Computed values

1. O-site N with added H close to the a-SiO$_{2}$/a-InGaZnO$_{4}$ interface, 1.3 Å deep in a-InGaZnO$_{4}$, measured from interface 1: r2SCAN (remark: one site in one model; a metastable level in HSE06; the glass itself may hold the carrier; the passivant doesn't stay bonded at the defect; its depth differs with its charge; the same calculation in HSE06 missed its lab check) (+2/+1) charge transition level above the a-InGaZnO$_{4}$ VBM 0.20 eV, (+1/0) charge transition level above the a-InGaZnO$_{4}$ VBM 0.70 eV
2. an O vacancy with added S near the interface of amorphous Al2O3 on amorphous InGaZnO4, 0.7 Å into the amorphous InGaZnO4 from interface 2: TASK (remark: one site in one model; one charge is only metastable; the glass itself may hold the carrier; the passivant doesn't stay bonded at the defect; includes a wider rearrangement of the stack; an unsure charge correction; its depth differs with its charge; the same calculation in HSE06 missed its lab check) (+4/+3) charge transition level above the a-InGaZnO$_{4}$ VBM 2.70 eV
3. O-site C with added H close to the a-HfO$_{2}$/a-InGaZnO$_{4}$ interface, 3.1 Å deep in a-InGaZnO$_{4}$, measured from interface 1: r2SCAN (remark: one site in one model; one charge is only metastable; the passivant doesn't stay bonded at the defect; includes a wider rearrangement of the stack; an unsure charge correction; its depth differs with its charge; the same calculation in HSE06 missed its lab check) (+7/+6) charge transition level above the a-InGaZnO$_{4}$ VBM 4.90 eV